Calculated properties

Cu3Au(100)/Gd2BiO2(001) stack
functional: r²SCAN+rVV10
work of interfacial separation: 3.04 J/m2
minimum distance across the interface d_min: 3.07 angstrom
work function difference (Cu3Au minus Gd2BiO2): 0.851 eV

Dy(10-10) on top of InVO4(011)
functional: r²SCAN+rVV10 with HSE06 band edges
remark: this method failed a lab check: a barrier's change between two metals on one substrate; 4f levels left out
n-type Schottky barrier height: 0.391 eV
p-type Schottky barrier height: 4.26 eV

PbWO4(101) covered by Mo(110)
functional: r²SCAN+rVV10 with HSE06 band edges
n-type Schottky barrier height: 1.63 eV

Ga3MgNi4 (space group R-3m)
functional: PBEsol
bulk modulus K: 150 GPa

LaPO4(010) covered by In(101)
functional: r²SCAN+rVV10 with HSE06 band edges
n-type Schottky barrier height: 3.10 eV

Gd3Ga5O12(110)/InP(110) stack
functional: r²SCAN+rVV10
work of interfacial separation: 1.18 J/m2
minimum distance across the interface d_min: 2.10 angstrom
interface dipole: -1.25 eV

Cu2S(100)/CeO2(110) stack
functional: r²SCAN+rVV10
work of interfacial separation: 0.818 J/m2
minimum distance across the interface d_min: 1.81 angstrom
interface dipole: 2.21 eV

F-43m BN(100) on Pm-3m KMgF3(100)
functional: r²SCAN+rVV10
work of interfacial separation: 1.09 J/m2
minimum distance across the interface d_min: 1.43 angstrom
interface dipole: 1.26 eV

NaCl(100)/Ge(110) interface, coincidence cell 2
functional: r²SCAN+rVV10 with HSE06 band edges
valence band step from Ge to NaCl: -3.25 eV
conduction band step from Ge to NaCl: 2.76 eV

Pnma LaScO3(001) on Pnma CaZrO3(001)
functional: r²SCAN+rVV10 with HSE06 band edges
valence band step from CaZrO3 to LaScO3: 0.350 eV
conduction band step from CaZrO3 to LaScO3: 0.556 eV

BaO(001) covered by Pd(111)
functional: r²SCAN+rVV10
remark: this method failed a lab check: a work of adhesion's change between two substrates
work of separation (WoS): 1.13 J/m2
work of adhesion (limited to the metal's work of cohesion): 1.13 J/m2
contact angle: 114 deg

GaAs0.8125Sb0.1875/Al0.75Ga0.25As on GaAs(001)
functional: HSE06 with spin–orbit coupling
conduction band step from GaAs0.8125Sb0.1875 to Al0.75Ga0.25As: 0.227 eV
valence band step from Al0.75Ga0.25As to GaAs0.8125Sb0.1875: 0.745 eV
calculated bandgap of GaAs0.8125Sb0.1875: 0.989 eV
calculated bandgap of Al0.75Ga0.25As: 1.96 eV

Ta3Pt on amorphous ZrO2
functional: r²SCAN with HSE06 band edges
remark: a learned potential made the glass; doubtful
p-type Schottky barrier height: 4.00 eV

MoNb2(103) surface (space group I4/mmm)
functional: r2SCAN
work function: 4.6 eV

TmIn3(100)/SrTe(100) stack
functional: r²SCAN+rVV10
minimum distance across the interface d_min: 3.10 angstrom
interface dipole: 0.976 eV

Fd-3m ZnGa2O4(111) on Pnnm FeAs2(001), fit 2
functional: r²SCAN+rVV10
work of interfacial separation: 1.84 J/m2
minimum distance across the interface d_min: 1.97 angstrom
interface dipole: -1.58 eV

SrGeO3(10-1)/Bi2GeTe4(0001) interface
functional: r²SCAN+rVV10 with HSE06 band edges
valence band step from Bi2GeTe4 to SrGeO3: -2.96 eV
conduction band step from Bi2GeTe4 to SrGeO3: 1.97 eV

CrO2(100) on top of hexagonal CdSe(10-10)
functional: r²SCAN+rVV10 with HSE06 band edges
remark: this method failed a lab check: a barrier's change between two metals on one substrate
n-type Schottky barrier height: 1.27 eV
p-type Schottky barrier height: 0.184 eV

LaAsTe(101)/NaMgAs(001) stack
functional: r²SCAN+rVV10
work of interfacial separation: 0.584 J/m2
minimum distance across the interface d_min: 2.85 angstrom
interface dipole: 0.906 eV

F-43m YNiBi(110) on I-42d CuGaSe2(110)
functional: r²SCAN+rVV10 with HSE06 band edges
valence band step from CuGaSe2 to YNiBi: 0.757 eV
conduction band step from CuGaSe2 to YNiBi: -0.387 eV

Pm-3m ScAl3(110) on Fm-3m HgF2(110)
functional: r²SCAN+rVV10
remark: this method failed a lab check: work of separation
work of interfacial separation: 4.06 J/m2

interface between silver and rhodium
functional: r2SCAN
interfacial energy: 0.831 J/m2
ideal work of adhesion: 2.35 J/m2

Sc3Si5 on top of Cd2SeTe(110)
functional: r²SCAN with HSE06 band edges
remark: this method failed a lab check: a barrier's change between two contacts on one III–V crystal; this method failed a lab check: a barrier's change between two nitrides or other such compounds on Si or Ge
n-type Schottky barrier height: -0.109 eV
p-type Schottky barrier height: 1.21 eV

I4/mmm ZrH2(101) on P4/mbm Hf3Ge2(100)
functional: r²SCAN+rVV10
work of interfacial separation: 2.20 J/m2
minimum distance across the interface d_min: 1.95 angstrom
work function difference (ZrH2 minus Hf3Ge2): 0.432 eV

Cs2H8Mg3 (space group C2/m)
functional: r2SCAN
heat of formation: -0.3 eV/atom

Ni5P2Sr (space group Immm), compare: mixture
functional: PBEsol against the same mixture relaxed again
PBEsol decomposition energy ΔE_decomp (compound minus competing-phase mixture): 8 meV atom⁻¹

Fm-3m MgSe(100) on Fd-3m Ge(100), fit 3
functional: r²SCAN+rVV10 with HSE06 band edges
valence band step from Ge to MgSe: -2.05 eV
conduction band step from Ge to MgSe: -0.188 eV

GaAs0.9375P0.0625/Ge on Ge(110)
functional: HSE06 with spin–orbit coupling
remark: this method failed a lab check: barrier for electrons
conduction band step from GaAs0.9375P0.0625 to Ge: -0.0304 eV

bilayer with ZrNCl on top of HfNBr
functional: HSE06 with r²SCAN's spin-orbit shift
calculated bandgap of HfNBr: 2.97 eV
calculated bandgap of ZrNCl: 2.88 eV

InF3(01-12)/LaBO3(100) stack, coincidence cell 2
functional: r²SCAN+rVV10
work of interfacial separation: 1.33 J/m2
minimum distance across the interface d_min: 2.08 angstrom
interface dipole: 0.825 eV

P6/mmm TaB2(10-11) on Pbca PdSe2(001)
functional: r²SCAN+rVV10 with HSE06 band edges
remark: this method failed a lab check: a barrier's change between two metals on one substrate
p-type Schottky barrier height: 0.259 eV

Ca4Bi2O(001)/BaSnO3(100) interface
functional: r²SCAN+rVV10 with HSE06 band edges
valence band step from BaSnO3 to Ca4Bi2O: 4.10 eV
conduction band step from BaSnO3 to Ca4Bi2O: 2.44 eV